Computed values

an extra Bi atom in organosilicate glass (SiCOH) with one methyl group to each Si (charge 0, mean over cells) was studied in r²SCAN (remark: the glass is a bond-switching model), where its Q_Bader(Bi) at the initial minimum of the migration path equals 0.27 e, its net spin moment at the initial site of the migration path equals 1.7 Bohr magnetons, its nearest-neighbour distance of Bi in the initial state of migration equals 2.54 Å and its strain energy of the amorphous host at the initial state of the hop equals 2.82 eV.
one bismuth atom on an unsupported 1H-WSe2 monolayer with two neighbouring columns of selenium removed (at the relaxed adatom position) was studied in r²SCAN+rVV10, where its Bader partial charge of bismuth equals 0.20 e, its Hirshfeld spin population of Bi, N↑ − N↓ equals 0.27 Bohr magnetons, its M_tot equals 1 Bohr magnetons and its shortest Bi–W distance d_min equals 2.83 Å.
Substitutional Bi on the Sb sublattice at an anti-phase boundary on (110) in GaSb in F-43m (net charge 0 e) was studied in r²SCAN (VASP), where its Q_Bader(Bi), site nearest the fault plane equals -0.1 e, its d_min(Bi–Ga) at the site closest to the fault plane equals 2.734 Å, its distance of the Bi atom from its nominal position when occupying the site nearest the fault plane equals 0.04 Å, its QTAIM charge of Bi at a site remote from the fault equals -0.3 e, its minimum Bi–Ga distance far from the fault plane equals 2.713 Å and its off-site shift Δr(Bi) at a site remote from the fault equals 0.00 Å.
Within r²SCAN (VASP), substitutional Bi on the As site at the (111) extrinsic stacking fault in GaAs in F-43m (net charge 0 e) is found to have a Q_Bader(Bi), site nearest the fault plane of -0.3 e, a d_min(Bi–Ga) at the site closest to the fault plane of 2.637 Å, a distance of the Bi atom from its nominal position when occupying the site nearest the fault plane of 0.01 Å, a QTAIM charge of Bi at a site remote from the fault of -0.3 e, a minimum Bi–Ga distance far from the fault plane of 2.638 Å and an off-site shift Δr(Bi) at a site remote from the fault of 0.00 Å.
single Bi atom on free-standing monolayer 1H-MoSe2 with a single Mo vacancy (at the relaxed adatom position) was studied in r²SCAN+rVV10, where its Bader partial charge of bismuth equals 0.88 e, its Hirshfeld spin population of Bi, N↑ − N↓ equals 0.06 Bohr magnetons, its M_tot equals 3 Bohr magnetons and its shortest Bi–Se distance d_min equals 2.62 Å.
Within r²SCAN, a Bi_Sn center in rutile SnO2 in P42/mnm (charge -1, atom: Bi with 6 O at 2.22 to 2.27 Å, part of the defect) is found to have a Bi Bader charge q (ground state) of 2.08 e.
Within r²SCAN (VASP), substitutional Bi on the Ge site at the (111) extrinsic stacking fault in Ge in Fd-3m (net charge +1 e) is found to have a Q_Bader(Bi), site nearest the fault plane of 0.0 e, a d_min(Bi–Ge) at the site closest to the fault plane of 2.689 Å, a distance of the Bi atom from its nominal position when occupying the site nearest the fault plane of 0.01 Å, a QTAIM charge of Bi at a site remote from the fault of 0.0 e, a minimum Bi–Ge distance far from the fault plane of 2.695 Å and an off-site shift Δr(Bi) at a site remote from the fault of 0.00 Å.